Simulation summary

Hf₂Co₂Zn, (010) film, ~10 Å thick, indexed on the ordered crystal's axes, outermost Co replaced by Cu; hybrid DFT (HSE06); density of states within about 0.2 eV of the Fermi level: 0.601 states/eV per atom
Co3Cu [R-3m], (11-20) surface, 4.9 Å film; AM05; density of states within about 0.2 eV of the Fermi level: 1.029 states/eV per atom; largest spin moment on one atom: 1.828 μB
NdNiSb2 [P4/nmm], (100) surface, 4.3 Å film; PBEsol+SOC; density of states within about 0.2 eV of the Fermi level: 1.408 states/eV per atom; largest spin moment on one atom: 3.100 μB
LaYAgZn (110) [P4mm, tetragonal], slab thickness = 5.1 Å; HISS+SOC; density of states within about 0.2 eV of the Fermi level: 0.971 states/eV per atom